Computed values

According to Kwant, on bands from HSE06 with spin-orbit coupling, zinc oxide has a peak forward tunneling current density of -5.2 log₁₀ of A/cm², a zero-bias tunneling resistance of 3.2 log₁₀ of Ω cm² and a tunnel current density J_tun at a reverse voltage of 0.3 V of -1.72 log₁₀ of A/cm².
According to Kwant, on bands from HSE06 with spin-orbit coupling, SrGa4O7 (space group C2/c) (remark: or less) has a peak forward tunneling current density of -6 log₁₀ of A/cm² and a tunnel current density J_tun at a reverse voltage of 0.3 V of -6 log₁₀ of A/cm².
At the Kwant, on bands from HSE06 with spin-orbit coupling level, BiSb₃S₆ (space group P2₁/m, No. 11) (plane: (-1 0 2), donors: 5, acceptors: 5, bias: 0.3) (remark: or less, for an indirect gap, without phonons) shows a peak forward tunneling current density of -6 log₁₀ of A/cm².
At the Kwant, on bands from HSE06 with spin-orbit coupling level, AlSiP (space group R3m, No. 160) (remark: or less, for an indirect gap, without phonons) shows a peak forward tunneling current density of -6 log₁₀ of A/cm² and a tunnel current density J_tun at a reverse voltage of 0.3 V of -6 log₁₀ of A/cm².